1. a-SiO<sub>2</sub> slab with a trimethylsilyloxy surface density of 2.1/nm² and a surface OH density of 2.1/nm², etch step (*O)3Si(OH) + HF(g) + NH3(g) → (*O)3SiF + H2O(g) + NH3(g) (HF replacing OH, with NH3 as the proton's relay), at the Si atom initially coordinated to four O atoms at 1.60, 1.61, 1.62 and 1.65 Å, breaking the 1.62 Å bond, 1.45 nm² supercell: HSE06-D3(BJ)//r2SCAN+rVV10 with a CCSD(T) cluster correction (remark: r2SCAN+rVV10 missed its lab check on barriers; a proton is already shared or passed in the adsorbed state; one patch of a glass that a learned potential made; one site of one small amorphous model) energy barrier from the adsorbed reactants to the transition state 0.93 eV, largest forward energy span between any two states of the reaction profile, including desorption 1.11 eV
2. bare Ir(111), reaction WF6 → WF5* + F* (dissociative adsorption), 1.02 nm² cell: RPBE//r2SCAN+rVV10 (remark: r2SCAN+rVV10 missed its lab check on barriers; the saddle may be that of another motion) activation barrier from the adsorbed state 1.43 eV, apparent barrier referenced to separated reactants 1.77 eV, activation energy of the reverse reaction 0.04 eV, overall kinetic barrier (largest cumulative energy climb between any state and a later one) 1.77 eV
3. substitutional La_Hf in the TiN(001)-electrode/a-HfO<sub>2</sub>/TiN(001)-electrode stack, distance to the outermost electrode plane 5.4 Å, interface 1, in am-HfO<sub>2</sub>, coordination 6 O, sheet density 8.6×10¹³ cm⁻²: DFT-r2SCAN (remark: one site in one model; not checked against measurements) defect formation energy with E<sub>F</sub> fixed at the electrode's Fermi level and bulk dhcp La and hcp Hf as reservoirs 0.65 eV
4. adsorbed F atom on the Pd(111) surface, 1.7 fluorine atoms per square nanometre, energetically most favourable site: r2SCAN+rVV10 on rescaled rev-vdW-DF2 geometries (remark: the same calculation in rev-vdW-DF2 missed its lab check on pure metals) F adsorption energy relative to gas-phase HF − ½ H<sub>2</sub>, negative when exothermic 0.27 eV
5. amorphous phase of Si<sub>4</sub>O<sub>5</sub>N<sub>2</sub>, reaction Si-N + HBr → Si-Br + H-N of one molecule with one Si-N bond, one representative 1.73 Å bond, attacked Si coordinated by 3 O and 1 N, leaving N by 3 Si at 111° and 117° to that bond: r2SCAN+rVV10 (remark: not checked against measurements; a learned potential made the glass) energy of the molecular precursor state relative to the gas-phase molecule plus the empty glass -0.43 eV
6. amorphous In-Ga oxide (In:Ga = 1:2), In atom (bonded to 7 O; 3.36 Å from the defect) at an O vacancy holding two H (charge +2; as one H on metal and a hydroxyl; the missing O was bonded to 1 In and 2 Ga; nearest metals Ga at 1.9 Å, In at 2.2 Å, Ga at 2.5 Å, Ga at 2.8 Å and Ga at 3.6 Å): LAK on r2SCAN geometries (remark: such values missed their lab check, which had only other elements; a learned potential made the glass) quadrupole coupling constant C_Q of ¹¹⁵In 273 MHz
7. Cu_3 supported on CH<sub>3</sub>-passivated Si(111), every top-layer Si atom capped by a single CH<sub>3</sub>, lowest-energy isomer identified, without surface reaction: DFT-PBEsol (remark: the same calculation in r2SCAN+rVV10 missed its lab check; may include a change of the surface itself; an atom lies within the surface; the lowest form lies wholly beneath the top layer; a much lower form may have been missed; rests on an intact structure that is metastable against reacting with the surface; the flat form may be barely stable, or a saddle; the flat form isn't level) per-atom energy with the bulk metal as zero 1.37 eV, average binding energy per atom of the supported cluster, free-atom reference (positive = bound) 2.70 eV
8. amorphous In-Ga-Zn oxide (In:Ga:Zn = 3:2:1), O atom (bonded to 2 In and 1 Ga; 2.76 Å from the defect) at an O vacancy (charge +2; the missing O was bonded to 4 In; nearest metals In at 2.4 Å, In at 2.4 Å, In at 2.6 Å, In at 2.7 Å and Ga at 3.3 Å): DFT-r2SCAN (remark: not checked against measurements; a learned potential made the glass; includes a lasting rearrangement of the glass; without the cell's charged background, about 0.2 eV higher per unit of positive charge; with the core hole its sign may differ) initial-state chemical shift of the O 1s binding energy from its mean in the defect-free film 0.27 eV, initial-state chemical shift of the O 1s XPS binding energy from the same atom's defect-free value 0.19 eV
9. monoclinic HfO2 (P21/c), Y on Hf's site next to interstitial H, charge -1, spin 1/2, about C1 symmetry, nucleus: Hf with 7 O at 2.07 to 2.25 Å, 3.19 Å from the atom with the most spin: DFT-HSE06 (remark: this charge is never the stable one) spin-up minus spin-down electron count in the atom's Voronoi cell 0.164 electrons, s contribution to the site's PAW-sphere spin magnetisation 0.001 electrons, atomic p spin population ρ<sub>p</sub> (PAW sphere) 0.003 electrons, integrated d spin density inside the atomic PAW sphere 0.135 electrons
10. amorphous oxide with a metal composition of In:Ga:Zn = 1:1:4, Zn atom (bonded to 4 O at 1.96 to 2.00 Å), no defects, quench #6: DFT-r2SCAN (remark: such values missed their lab check; a learned potential made the glass) C_Q (e²qQ/h) of ⁶⁷Zn -18.7 MHz, electric-field-gradient (EFG) asymmetry η 0.59
11. amorphous Ga-Zn oxide (Ga:Zn = 1:5), O atom (bonded to 4 Zn; 3.32 Å from the defect) at an O vacancy (charge +2; the missing O was bonded to 1 Ga and 2 Zn; nearest metals Ga at 2.4 Å, Zn at 2.7 Å, Zn at 2.7 Å, Zn at 2.7 Å and Zn at 2.8 Å): HSE06 on r2SCAN geometries (remark: such values missed their lab check; a learned potential made the glass; the sign means little, as η is near 1) ¹⁷O quadrupole coupling constant (C_Q) 1.53 MHz
12. initially bare hexagonal La2O3(0001), after adsorbing 5.8 HCl per nm², removal of one surface atom as LaCl3(g), 1.20 nm² cell: HSE06//r2SCAN+rVV10 (remark: not checked against measurements; a rebuilt layer, which a real surface needn't reach; an upper bound) removal energy at the easiest site found, with any ligands taken from the surface 4.59 eV